{"compound": "monoclinic Sr₂FeAuO₆", "space_group": "#12", "method": "r2SCAN+U shifted to the HSE06 gap", "refractive index at long wavelengths": 2.76, "electronic permittivity": 7.60, "refractive index at 589 nm": 3.28, "birefringence at long wavelengths": 0.048, "birefringence at 589 nm": 0.095, "onset of direct absorption at 1 per μm [eV]": 2.31}
{"compound": "rhombohedral InGeSe", "space_group": "#166", "method": "r2SCAN+rVV10 shifted to the HSE06 gap", "refractive index at long wavelengths": 3.12, "electronic permittivity": 9.75, "refractive index at 589 nm": 3.41, "birefringence at long wavelengths": 0.168, "birefringence at 589 nm": 0.139, "onset of direct absorption at 1 per μm [eV]": 0.98}
{"compound": "monoclinic Rb₂LiCrI₆", "space_group": "#12", "method": "r2SCAN+U+rVV10 shifted to the HSE06 gap", "refractive index at long wavelengths": 2.07, "electronic permittivity": 4.30, "refractive index at 589 nm": 2.35, "birefringence at long wavelengths": 0.058, "birefringence at 589 nm": 0.192, "onset of direct absorption at 1 per μm [eV]": 2.29}
{"compound": "monoclinic AsSCl", "space_group": "#14", "method": "r2SCAN+rVV10 shifted to the HSE06 gap", "refractive index at long wavelengths": 2.35, "electronic permittivity": 5.50, "refractive index at 589 nm": 2.47, "birefringence at long wavelengths": 0.176, "birefringence at 589 nm": 0.232, "Abbe number": 14}
{"compound": "Fe5Nb(PO4)6", "space_group": "P1", "method": "r2SCAN+U shifted to the HSE06 gap", "refractive index at long wavelengths": 1.84, "electronic permittivity": 3.39, "refractive index at 589 nm": 1.93, "birefringence at long wavelengths": 0.043, "birefringence at 589 nm": 0.117, "onset of direct absorption at 1 per μm [eV]": 2.25}
{"compound": "orthorhombic Rb₂Ga₂O(OH)₆", "space_group": "#41", "method": "r2SCAN shifted to the HSE06 gap", "refractive index at long wavelengths": 1.56, "electronic permittivity": 2.42, "refractive index at 589 nm": 1.57, "birefringence at long wavelengths": 0.010, "birefringence at 589 nm": 0.010, "Abbe number": 59}
{"compound": "monoclinic CsRbVS₃", "space_group": "#12", "method": "r2SCAN+rVV10 shifted to the HSE06 gap", "refractive index at long wavelengths": 2.09, "electronic permittivity": 4.37, "refractive index at 589 nm": 2.27, "birefringence at long wavelengths": 0.295, "birefringence at 589 nm": 0.482, "onset of direct absorption at 1 per μm [eV]": 2.16}
{"compound": "Ag3BiTe3", "space_group": "R-3", "method": "r2SCAN shifted to the HSE06 gap+SOC", "refractive index at long wavelengths": 4.86, "electronic permittivity": 23.6, "refractive index at 589 nm": 4.01, "birefringence at long wavelengths": 0.300, "birefringence at 589 nm": 0.522, "onset of direct absorption at 1 per μm [eV]": 0.94}